Simulation summary

Within r2SCAN+rVV10, RhSiSb (P21) is found to have an atomic volume of 19.3 Å3/atom.
Within r2SCAN+rVV10, GaCoSe3 (P3m1) is found to have a formation energy per atom of -0.40 eV per atom.
Within DFT (r2SCAN), BaMnRuH6 (Cc) is found to have a largest atomic magnetic moment of 3.70 μB, a saturation magnetisation μ_0M_s of 0.00 T and an energy of the lowest non-ferromagnetic order relative to the ferromagnetic state of -33 meV per magnetic atom.
NiRh2O4 (Imma) was studied in r2SCAN+U, where its calculated E_g^dir equals 1.12 eV.